Calculated properties

1. RhCo2 [C2/m]: PET-OMat-S (machine-learned potential) E_form 0.06 eV atom⁻¹
2. CdNi2F8 [I422]: PBE+U E_form -1.96 eV atom⁻¹